{"formula": "manganese hexafluorotitanate", "sg": "Fm-3m, #225", "case": "(001) face, film 4.0 angstroms in thickness", "xc": "r2SCAN+rVV10", "max. atomic spin moment ms [Bohr magnetons]": 4.315}
{"formula": "Ga5InP2As4", "sg": "Pmm2, #25", "case": "Cd_Ga (site 1 of 5), 1 out of 10", "xc": "PET-OMat-S (machine-learned potential)", "substitutional energy [eV]": 0.98}
{"formula": "Al2Ti6O", "sg": "P-3m1, #164", "case": "(0001) face, film 4.6 angstroms in thickness", "xc": "DFT-HSE06", "computed band gap [eV]": 0.00}
{"formula": "AlZn3Ag4Ca2", "sg": "C222, #21", "case": "Cd_Zn (8-fold site), 1 out of 9", "xc": "DFT-PBEsol", "remark": "doubtful", "electronic density of states near the Fermi level (within about 0.4 eV) [states/eV per atom]": 0.417}